Task: estimate the r2SCAN result for the 99Ru Mössbauer spectrum of Ca2CoRu3Ge4 [P-4m2].
Answer: mean isomer shift against Ru metal -0.43 mm/s